{"formula": "ThCr2Si2-type SrCo2Si2", "sg": "I4/mmm, #139", "xc": "HSE06 hybrid DFT", "density of states N(E) averaged over approximately EF ± 0.2 eV [states/eV per atom]": 0.207}
{"formula": "(001) monoclinic Au6In3Sb2 surface", "sg": "P21/c, #14", "case": "9.8 Å slab", "xc": "HSE06 hybrid DFT", "remark": "doubtful: the cells may differ in a second way, such as a distortion that only some of them made, so their differences needn't come from the stated change", "density of states N(E) averaged over approximately EF ± 0.2 eV [states/eV per atom]": 0.325}
{"formula": "(311) cubic NbIr3 surface", "sg": "Pm-3m, #221", "case": "5.9 Å slab", "xc": "HSE06 hybrid DFT", "density of states N(E) averaged over approximately EF ± 0.2 eV [states/eV per atom]": 0.823}
{"formula": "monoclinic Rh2CoSe6", "sg": "C2/m, #12", "xc": "GGA-PBEsol", "density of states N(E) averaged over approximately EF ± 0.2 eV [states/eV per atom]": 0.292}
{"formula": "(110) tetragonal MgY2Sc surface", "sg": "P4/mmm, #123", "case": "9.9 Å slab", "xc": "optPBE-vdW", "density of states N(E) averaged over approximately EF ± 0.2 eV [states/eV per atom]": 1.830}
{"formula": "NbSn2", "sg": "I4/mmm", "case": "(001) surface, 18.5 Å film", "xc": "SOGGA", "density of states N(E) averaged over approximately EF ± 0.2 eV [states/eV per atom]": 0.481}
{"formula": "orthorhombic ScTeSe", "sg": "Cmcm, #63", "xc": "r2SCAN+rVV10", "density of states N(E) averaged over approximately EF ± 0.2 eV [states/eV per atom]": 0.247}
{"formula": "(11-20) trigonal La3GeS2 surface", "sg": "P-3m1, #164", "case": "4.2 Å slab", "xc": "HSE06 hybrid DFT", "remark": "doubtful", "density of states N(E) averaged over approximately EF ± 0.2 eV [states/eV per atom]": 0.380}